When a neutral Se vacancy in (VO)2(SeO3)3 in P21/c (site 4e at 0.3 0.14 0.46, Se-rich) is calculated with DFT (r2SCAN), the defect formation energy is 4.5 eV.